First-principles data

compound & case & theory & remark & Eth for recoil ejection [eV] & threshold recoil energy divided by the unrelaxed removal energy \\
\hline
amorphous HfO₂ surface with 6.7 nm⁻² OH, modified by OH→Br replacement at 0.8 nm⁻² & recoil ejection of Br from the surface, Br knocked outward at 0° to the surface normal, no atom higher, 1 Br-Hf bond to the substrate, 1.19 nm² supercell at 0 K & r²SCAN molecular dynamics & not checked against measurements; it probably comes clear as an ion, and the cost of making it neutral is counted; a learned potential made the glass & 5.69 & 1.08 \\